First-principles data

tetragonal AlAu₄Mn₂Mg [P4/mmm]
functional: r2SCAN
DOS at the Fermi level: 0.31 per eV per atom

monoclinic Sn₂Ag₃La₂ [C2/m]
functional: r2SCAN
DOS at the Fermi level: 0.55 per eV per atom

orthorhombic Ga₅Zn₆Ag [Pmmm]
functional: r2SCAN
DOS at the Fermi level: 0.25 per eV per atom

rhombohedral AlAu₆Sr [R-3m]
functional: r2SCAN
DOS at the Fermi level: 0.19 per eV per atom

orthorhombic MnNi₂Ge [Cmcm]
functional: r2SCAN
DOS at the Fermi level: 0.30 per eV per atom

tetragonal AgRh₂Ba₅ [I4/mcm]
functional: r2SCAN
DOS at the Fermi level: 0.81 per eV per atom

La4MgPt [F-43m]
functional: r2SCAN
DOS at the Fermi level: 0.98 per eV per atom

monoclinic PdFrTe [C2/m]
functional: r²SCAN+rVV10
DOS at the Fermi level: 0.30 per eV per atom